{"formula": "NbTiGe4", "sg": "F222, no. 22", "xc": "PET-OMAD-S (machine-learned potential)", "lowest q = 0 optical phonon frequency ν_opt (minus sign if imaginary) [cm^-1]": 106.7}
{"formula": "MoSeTe", "sg": "R3m, no. 160", "xc": "MACE-MPA-0+D3(BJ) (machine-learned potential)", "lowest q = 0 optical phonon frequency ν_opt (minus sign if imaginary) [cm^-1]": 126.3}
{"formula": "NbVCN", "sg": "P3m1, no. 156", "xc": "GGA-PBEsol", "lowest q = 0 optical phonon frequency ν_opt (minus sign if imaginary) [cm^-1]": 214.7}
{"formula": "Mo3NbTa", "sg": "R3m, no. 160", "xc": "PET-OMat-S (machine-learned potential)", "lowest q = 0 optical phonon frequency ν_opt (minus sign if imaginary) [cm^-1]": 163.7}